First-principles data

crystal & case & functional & remark & number of electrons transferred from the defect to the electrode (Bader) & QTAIM atomic charge of La [e] & closest-neighbor bond length of the La atom, to O [angstrom] \\
\hline
La_Al in the Mo(110)/a-Al$_2$O$_3$/Mo(110) stack & 5.6 Å from the electrode's outer plane at interface 1, in the amorphous Al2O3, at a site bonded to 4 O, 8.9×10¹³ per cm² & DFT (r2SCAN) & one site in one model & -0.15 & 2.14 & 2.31 \\